Simulation summary

## amorphous InGaZnO4 generated with a cooling rate of 270 K/ps, O atom (bonded to 1 In, 1 Ga and 2 Zn; 3.10 Å from the defect) at interstitial H (charge +1; as a hydroxyl; nearest metals Zn at 2.3 Å, In at 2.5 Å, Zn at 2.8 Å, In at 2.9 Å and Zn at 3.1 Å)
r2SCAN results
remark: not checked against measurements; a learned potential made the glass; without the cell's charged background, about 0.2 eV higher per unit of positive charge; with the core hole its sign may differ
initial-state O 1s core-level binding energy shift relative to the O average in the defect-free film: 0.19 eV
initial-state oxygen 1s core-electron binding energy minus that of the same atom without the defect: 0.03 eV